First-principles data

- 4H-SiC (P63mc), Al on Si's site, 4H polytype, hexagonal (h) Si site, charge -1, no free-carrier scattering, 1e20 defects/cm³: PBEsol (partly with r2SCAN force constants) + T-matrix and Boltzmann transport (remark: the same calculation in r2SCAN missed its lab check on dopants that give free carriers; the defect's scattering is probably a little low) mean phonon-defect scattering rate at 2 THz (force-constant perturbation only) 0.014 ns⁻¹, mean phonon-defect scattering rate at 3 THz (force-constant perturbation only) 0.070 ns⁻¹, mean phonon-defect scattering rate at 4 THz (force-constant perturbation only) 0.24 ns⁻¹, mean phonon-defect scattering rate at 6 THz (force-constant perturbation only) 2.4 ns⁻¹, mean phonon-defect scattering rate at 8 THz (force-constant perturbation only) 21 ns⁻¹, mean phonon-defect scattering rate at 12 THz (force-constant perturbation only) 21 ns⁻¹